Simulation summary

HfZr2Cu [P4/mmm], (110) surface, 11.1 Å film / r²SCAN+D3(BJ)-ATM+SOC (remark: doubtful: it includes the strain energy of another functional's geometry) / surface energy 2.00 J/m²
LaRhNiP2 [P4/nmm], (100) surface, 12.2 Å film / HSE (remark: doubtful: it includes the strain energy of another functional's geometry) / surface energy 1.07 J/m²
Co3Ir [P-6m2], (11-20) surface plane, 5.2 Å film / r²SCAN (remark: doubtful: it includes the strain energy of another functional's geometry) / surface energy 2.61 J/m²
In3NiCa3Ge2 [P-62m], (10-10) surface plane, 12.6 Å film / r²SCAN / surface energy 0.97 J/m²
SrTe2 [I4/mcm], (100) surface plane, 10.4 Å film / r²SCAN / surface energy 0.44 J/m²
TaPt8 [I4/mmm], (001) surface, 3.9 Å film / GGA-PBEsol / surface energy 2.44 J/m²
NaCa3Bi2H [Immm], (100) surface, 6.9 Å film / LDA (remark: doubtful: it includes the strain energy of another functional's geometry) / surface energy 0.99 J/m²
ordered YP0.8Sb0.2 [R-3m], (11-20) surface plane, 6.0 Å film / GGA-PBEsol / surface energy 1.57 J/m²